Simulation summary

Ag2UF6 in P-62m by PBEsol → atomic volume 13.7 Å³/atom
VCoGe2 in P4/nmm, -1% biaxial strain in the (001) plane by HISS → atomic volume 13.0 Å³/atom
SrBiFeNbO6 in R3, (0001) plane strained biaxially by -1.5% by PBEsol+SOC → theoretical energy band gap 0.00 eV
Zr6RuC in P-1 by MACE-MPA-0 (machine-learned potential) (remark: without LO-TO splitting) → highest Γ-point phonon frequency 507 cm-1
AgGaS2 in R-3m, +2.25% shear strain between [11-20] and [1-100] by HISS → electron effective mass m* 0.32 m0
RuCoNi2Al6 in P3m1 by PBEsol → C33 291.2 GPa, C44 74.50 GPa, Poisson's ratio (Hill) 0.282, polycrystalline longitudinal elastic wave velocity vl 6.843 km/s, polycrystalline transverse sound velocity 3.768 km/s, Debye temperature from elastic wave velocities 519.7 K
Mn2FePtNi8 in Cm by BEEF-vdW → net spin moment 1.22 μB per atom
PtGe3Ni2Si3 in Amm2 by r2SCAN → density of electronic states g(E) within roughly 0.2 eV on either side of the Fermi level 0.379 states/eV per atom